Computed values

## chalcopyrite CuGaSe2, (1 1 0) face, thickness t = 4.0 Å
HSE06 hybrid DFT results
ionization energy: 6.23 eV

## Sr3GaN3 (space group P63/m), (0001) surface, 8.1 Å film
GGA-PBEsol results
ionization energy: 3.50 eV

## BP, Ge substituting for B in a sheet, 1 in 16
r2SCAN meta-GGA results
remark: doubtful
ionization energy: 5.15 eV

## trigonal Al1 As1 In2 Sb2 (space group P3m1, #156), (11-20) face, thickness t = 4.4 Å
GGA-PBEsol results
ionization energy: 5.03 eV

## AgO4I (space group I-42m), (110) surface, 11.1 Å film
HSE06@PBE results
ionization energy: 8.11 eV

## Br1 K1 O3, slab model of the (11-20) surface, thickness: approx. 12 Å
PBEsol+D3 results
ionization energy: 6.31 eV

## tetragonal Al2 As3 In1 (space group I-4m2, #119), (1 0 0) face, thickness t = 8.2 Å
SCAN results
ionization energy: 5.37 eV

## Se3 Zr1, 2D form
r2SCAN meta-GGA results
ionization energy: 5.67 eV

## SiO2 (space group I-4), (110) surface, 6.3 Å film
r2SCAN meta-GGA results
ionization energy: 8.48 eV
observed: SiO2 (amorphous): ionisation energy 9.4 eV

## hexagonal F1 H2 La1 (space group P6/mmm, #191), (11-20) face, thickness t = 4.1 Å
GGA-PBE results
ionization energy: 4.75 eV

## wurtzite CdSe (space group P63mc), (11-20) surface, 8.6 Å film
HSE06@PBE results
ionization energy: 6.38 eV
observed: CdSe (wurtzite, P63mc): ionisation energy 6.62 eV (photothreshold)

## cubic As1 F6 Na1 (space group Fm-3m, #225), (0 0 1) face, thickness t = 12.1 Å
DFT-LDA results
ionization energy: 9.99 eV

## orthorhombic Au1 Cs1 O1 (space group Cmcm, #63), (1 0 0) face, thickness t = 11.6 Å
GGA-PBEsol results
ionization energy: 2.88 eV

## CrOCl, sheet
HSEsol results
ionization energy: 7.49 eV

## Al3 Ga2 In1 Te6, neutral Te vacancy (next to 3 Al) in a sheet, calculated in a cell of 36 atoms
HSEsol results
remark: doubtful
ionization energy: 5.36 eV

## monoclinic ordered Hf0.5Zr0.5O2 (space group P21/c, #14), (0 0 1) face, thickness t = 10.8 Å
DFT-LDA results
ionization energy: 6.86 eV

## trigonal Hf1 S1 Se1 (space group P3m1, #156), 2D form, 2L
PBE+rVV10L results
ionization energy: 5.72 eV

## trigonal Ge1 Si5 (space group P3m1, #156), (11-20) face, 7.8 Å thick hydrogen-passivated film
HSE06@PBE results
ionization energy: 5.11 eV

## α-Sn (space group Fd-3m, #227), (0 0 1) face, 11.4 Å thick hydrogen-passivated film
GGA-PBEsol results
ionization energy: 4.75 eV

## As1 Cl3 I3 Sb1, 2D form
MS2 results
remark: doubtful
ionization energy: 7.06 eV

## rhombohedral ordered Cd0.5Hg0.5S0.5Se0.5 (space group R3m, #160), (11-20) face, thickness t = 8.5 Å
SCAN results
ionization energy: 5.84 eV

## Cs6InAs3 (space group P21/m), (010) surface, 6.5 Å film
GGA-PBE results
ionization energy: 1.87 eV

## CuPt-ordered GaP0.5As0.5, (11-20) face, thickness t = 7.8 Å
GGA-PBEsol results
ionization energy: 5.15 eV

## rhombohedral Bi2Se3 (space group R-3m, #166), 2D form, 2L
PBE+D3 results
ionization energy: 5.71 eV